Simulation summary

amorphous InGaZnO4 quenched at 3 K/ps, O atom (neighbours Zn at 2.00 Å (which has 4 O), In at 2.24 Å (6 O), In at 2.25 Å (6 O), In at 2.26 Å (6 O); 2.58 Å from the defect) at interstitial H (charge 0; as H on metal; nearest metals Zn at 1.8 Å, Zn at 1.9 Å, In at 2.5 Å, Ga at 2.8 Å and Zn at 3.4 Å) / LAK on r²SCAN geometries (remark: a learned potential made the glass; the structure isn't a minimum in HSE06; this form is never the stable one in HSE06) / l = 0 component of the spin population in the atom's PAW augmentation sphere 0.003 electrons / atomic p spin population (PAW sphere) 0.085 electrons